{"formula": "cubic Nb6BiSb", "sg": "Pm-3", "xc": "r2SCAN", "unscreened Drude plasma frequency ħω_p [eV]": 2.30, "ħω of the lowest plasmon [eV]": 19.84, "solar-weighted absorptance of an optically thick sample [%]": 40, "light transmittance τ_v of a 10 nm layer [%]": 14, "avg. Im ε_inter for λ from 800 to 2500 nm": 49}